DFT results

Compound, Space group, Method, Result
ZnNaRbTe2, "C2/c, No. 15", r²SCAN+rVV10 shifted to the HSE06 gap, computed onset above band gap 0.07 eV; onset of direct absorption at 10 per μm 3.34 eV; direct absorption at 589 nm 0.00 per μm; efficiency of an ideal solar cell 0.5 μm thick by direct absorption 7.0 %
C16H28Mg3N2O24, "P-1, No. 2", r²SCAN+rVV10, elastic constant (C45) 4.6 GPa; elastic constant (C46) 6.1 GPa; elastic constant (C56) 2.1 GPa
AgPt9Fe2, "P4/mmm, No. 123", r²SCAN, resistivity times mean free path along worst axis 12.6 ×10⁻¹⁶ Ω m²; spin polarisation of current 29 %
Cu4Zr3Si4, "Immm, No. 71", r²SCAN, reflectance (450 nm) 45 %; reflectance (550 nm) 49 %; reflectance (633 nm) 50 %; reflectance (650 nm) 50 %
Al12Nb, "Im-3, No. 204", r²SCAN, absorption of a small sphere in water (400 to 700 nm) 7.4 μm²/μm³; absorption of a small sphere in water (700 to 1350 nm) 2.3 μm²/μm³
Pd2YP2, "I4/mmm, No. 139", r²SCAN, mean Bader charge (Y) 1.80 e; mean Bader charge (Pd) -0.32 e; mean Bader charge (P) -0.58 e
Zn12Cu3Mn, "P4/mmm, No. 123", r²SCAN, magnetisation 0.17 T; spin polarisation at Fermi level -22 %
TmPm2K3Se6, "C2/m, No. 12", r²SCAN+rVV10, electron density of states mass 1.4 m_e; effective density of conduction states at 300 K 4e+19 per cm³; distance to the next conduction band 0.35 eV; hole mass 0.72 m_e; hole density of states mass 1.3 m_e; effective density of valence states at 300 K 3.8e+19 per cm³
RhV3S6, P-1, r²SCAN, elastic constant (C45) -4.2 GPa; elastic constant (C46) -3.2 GPa; elastic constant (C56) -3.9 GPa
Bi2ZnMg2, "Ibam, No. 72", r²SCAN+rVV10, interband ε2 (3 eV) 29; interband ε2 (5 eV) 6.1
Co11Ce3B4, "P6/mmm, No. 191", r²SCAN, density 8.61 g/cm³
Cu2EuBaS2F2, "P4mm, No. 99", r²SCAN, computed band gap 0.46 eV